Calculated properties

Cu<sub>3</sub>InRh<sub>2</sub>O<sub>6</sub> (C2/m)
functional: LDA
energy of mixing from CuRhO2 and CuInO2 in the R-3m structure: -2.279 meV/atom